DFT results

r²SCAN with HSE06 band edges run on Ga₂AlN₃ [Imm2], N self-interstitial finished: emission peak if radiative (hole capture at charge 0) = 0.84 eV, emission width at 300 K (hole capture at charge 0) = 0.83 eV